Computed values

## initially bare monoclinic HfO2(-111), after adsorbing 6.9 HCl per nm², 1.31 nm² cell
r2SCAN+rVV10 results
remark: a rebuilt layer, which a real surface needn't reach
average Bader charge, before surface modification, on surface Hf atoms that receive 1 added Cl: 2.69 e
average Bader charge on surface Hf atoms with 1 added Cl, after surface modification: 2.69 e
mean d(Hf–O) of intact back bonds, pre-modification, surface Hf receiving 1 added Cl: 2.168 Å
mean d(Hf–O) of intact back bonds, post-modification, surface Hf with 1 added Cl: 2.130 Å

## Cu (Fm-3m), free-standing 2.27 nm thick (111) film, 11 atomic layers, 300 K, current along [1-21]
r2SCAN meta-GGA results
remark: not checked against measurements
ballistic conductance per unit width: 32.2 G₀/nm
Sharvin conductance per unit cross section GSh/A: 1.10 ×10¹⁵ S/m²
ratio of ballistic conductance per cross-sectional area to that of the bulk: 0.975
conductivity ratio σ/σ_bulk assuming equal, constant relaxation times: 0.945